{"formula": "Zn0.4375Cd0.5625S0.0625Se0.9375/CdS interface (substrate: InP(001))", "xc": "HSE06 with spin–orbit coupling", "conduction band offset (CdS relative to Zn0.4375Cd0.5625S0.0625Se0.9375) [eV]": -0.178, "valence band offset (Zn0.4375Cd0.5625S0.0625Se0.9375 relative to CdS) [eV]": 0.558, "calculated energy gap of Zn0.4375Cd0.5625S0.0625Se0.9375 [eV]": 1.71, "calculated energy gap of CdS [eV]": 2.09}
{"formula": "Cd0.5Zn0.5S/Al0.875In0.125P interface (substrate: GaAs0.25P0.75(110))", "xc": "HSE06 with spin–orbit coupling", "remark": "this method failed a lab check: barrier for electrons", "conduction band offset (Al0.875In0.125P relative to Cd0.5Zn0.5S) [eV]": 0.184}
{"formula": "AlAs0.0625P0.9375/ZnS0.5Te0.5 on GaAs0.8125P0.1875(110)", "xc": "HSE06 with spin–orbit coupling", "remark": "this method failed a lab check: barrier for electrons", "conduction band offset (ZnS0.5Te0.5 relative to AlAs0.0625P0.9375) [eV]": 0.497}
{"formula": "NaSbO3/AgTaO3 interface (substrate: NdGaO3(001))", "xc": "a dielectric-dependent hybrid with spin–orbit coupling", "remark": "this method failed a lab check: barrier for electrons", "conduction band offset (AgTaO3 relative to NaSbO3) [eV]": 1.11}
{"formula": "In0.375Ga0.625As0.8125Sb0.1875/Al0.5625Ga0.4375As0.25Sb0.75 on InP(001)", "xc": "HSE06 with spin–orbit coupling", "conduction band offset (Al0.5625Ga0.4375As0.25Sb0.75 relative to In0.375Ga0.625As0.8125Sb0.1875) [eV]": 0.893, "valence band offset (In0.375Ga0.625As0.8125Sb0.1875 relative to Al0.5625Ga0.4375As0.25Sb0.75) [eV]": -0.207, "calculated energy gap of In0.375Ga0.625As0.8125Sb0.1875 [eV]": 0.505, "calculated energy gap of Al0.5625Ga0.4375As0.25Sb0.75 [eV]": 1.19}
{"formula": "SrTiO3/NaSbO3 interface (substrate: NdGaO3(001))", "xc": "a dielectric-dependent hybrid with spin–orbit coupling", "remark": "this method failed a lab check: barrier for electrons", "conduction band offset (NaSbO3 relative to SrTiO3) [eV]": -1.08}
{"formula": "Ga0.6875In0.3125As/Al0.625Ga0.375As0.4375Sb0.5625 interface (substrate: In0.375Al0.625As(001))", "xc": "HSE06 with spin–orbit coupling", "conduction band offset (Al0.625Ga0.375As0.4375Sb0.5625 relative to Ga0.6875In0.3125As) [eV]": 0.906, "valence band offset (Ga0.6875In0.3125As relative to Al0.625Ga0.375As0.4375Sb0.5625) [eV]": -0.249, "calculated energy gap of Ga0.6875In0.3125As [eV]": 0.719, "calculated energy gap of Al0.625Ga0.375As0.4375Sb0.5625 [eV]": 1.38}
{"formula": "Al0.9375In0.0625N/AlN interface (substrate: GaN(0001))", "xc": "HSE06 with spin–orbit coupling", "conduction band offset (AlN relative to Al0.9375In0.0625N) [eV]": 0.409, "calculated energy gap of Al0.9375In0.0625N [eV]": 4.72, "calculated energy gap of AlN [eV]": 5.08}
{"formula": "CdSe/Mg0.6875Cd0.3125Se interface (substrate: Zn0.125Cd0.875Se(001))", "xc": "HSE06 with spin–orbit coupling", "conduction band offset (Mg0.6875Cd0.3125Se relative to CdSe) [eV]": 0.824, "valence band offset (CdSe relative to Mg0.6875Cd0.3125Se) [eV]": 0.453, "calculated energy gap of CdSe [eV]": 1.37, "calculated energy gap of Mg0.6875Cd0.3125Se [eV]": 2.65}
{"formula": "Cd0.25Mg0.75S0.8125Se0.1875/AlAs interface (substrate: Ge(110))", "xc": "HSE06 with spin–orbit coupling", "remark": "this method failed a lab check: barrier for electrons", "conduction band offset (AlAs relative to Cd0.25Mg0.75S0.8125Se0.1875) [eV]": 0.156}
{"formula": "In0.125Ga0.875As0.4375Sb0.5625/Al0.75In0.25As interface (substrate: Al0.75In0.25As(001))", "xc": "HSE06 with spin–orbit coupling", "conduction band offset (Al0.75In0.25As relative to In0.125Ga0.875As0.4375Sb0.5625) [eV]": 0.265, "valence band offset (In0.125Ga0.875As0.4375Sb0.5625 relative to Al0.75In0.25As) [eV]": 1.04, "calculated energy gap of In0.125Ga0.875As0.4375Sb0.5625 [eV]": 0.628, "calculated energy gap of Al0.75In0.25As [eV]": 1.93}
{"formula": "AlP0.375As0.625/Ge interface (substrate: Ge(110))", "xc": "HSE06 with spin–orbit coupling", "remark": "this method failed a lab check: barrier for electrons", "conduction band offset (Ge relative to AlP0.375As0.625) [eV]": 0.114}